HSE06 gives the point defect N_O in m-hafnium dioxide (most stable configuration of each charge state) (remark: the supercell may bias an open shell's anisotropy; not checked against measurements) a minimum principal component of the elastic dipole tensor, charge state +2, Fermi level at the valence band maximum (positive for expansion) of 0.2 eV, a middle principal elastic dipole moment at charge +2, Fermi level at VBM (sign convention: positive expands the crystal) of 5.0 eV and a largest elastic dipole eigenvalue at charge +2, Fermi energy at the valence-band maximum (positive if the lattice expands) of 10.2 eV. r²SCAN+rVV10 predicts that the reaction C4H12NSi* + H2 → C4H13NSi + H* at a full inhibitor layer of bis(dimethylamino)dimethylsilane (bound by SiMe2(NMe2)2 + H* → SiC4H12N* + C2H7N; 2.0 per nm²) on amorphous TiO2 with 4.1 OH per nm² (1.46 nm² cell) (remark: this method missed its lab check on layers' densities and losses; one patch of a glass that a learned potential made; the saddle covers only part of the step) has a ΔE‡ (from the adsorbed state) of 2.09 eV and a transition-state energy referenced to the reactants at infinite separation of 2.02 eV. PBE0-D3(BJ)//ωB97X-D3(BJ) gives Zr–Br bond scission on electron attachment to gas-phase ZrBr giving Zr⁻ and neutral Br (remark: not checked against measurements; includes a large, rough spin-orbit shift; a ground state's spin is unsure; an atom's spin-orbit lowering may be too small) a thermochemical threshold Eth(0 K) of 3.77 eV. PBE0-D3(BJ) predicts that gaseous BiCl2(NMe2) has a shortest Bi-Cl bond in the coordination sphere of the central atom of 2.433 angstrom, a longest bismuth-chlorine distance from centre to ligand of 2.468 angstrom, a d(Bi-N), centre to ligand of 2.101 angstrom, an intrinsic atomic orbital (IAO) charge of the central Bi atom of 1.14 e and an atoms-in-molecules (AIM) charge of the central Bi atom of 1.53 e.